{"formula": "Sr2CuRuO6", "sg": "Cm, No. 8", "xc": "r2SCAN", "Ru–O nearest-neighbor distance [Å]": 1.89, "Cu–O nearest-neighbor distance [Å]": 1.92, "Sr–O nearest-neighbor distance [Å]": 2.48}
{"formula": "U2(C2O4)F6·2H2O", "sg": "C2/c, No. 15", "xc": "r2SCAN+U", "H–O nearest-neighbor distance [Å]": 0.98, "C–O nearest-neighbor distance [Å]": 1.24, "H–F nearest-neighbor distance [Å]": 1.72, "U–F nearest-neighbor distance [Å]": 2.27}